Simulation summary

compound; symmetry; case; theory; remark; magnetization M [Bohr magnetons per atom]
FeRhPdGa; F-43m, No. 216; -; DFT (LDA); -; 0.84
Lu2IrCo; P4/mmm, No. 123; at 10 GPa; DFT-r2SCAN; -; 0.14
MgMnCu4Zn2; P4/mmm, No. 123; +3% biaxial strain in the (100) plane, other dimensions held; DFT-r2SCAN; -; 0.00
RhCo3Ag3Cu; P-4m2; -; TM; -; 0.79
MgSc5Mn3Ni3; Imm2, No. 44; -; DFT-HSE06; -; 1.17
FeBi2PbO6; R3, No. 146; R3 order with 42% unlike pairs; DFT-PBEsol; -; 0.20
SrMnIrAs2; F222, No. 22; -1.6% uniaxial strain along [001]; optPBE-vdW; -; 0.00
MgCrGaO4; Imma; -; DFT-r2SCAN; not the ground state; 0.43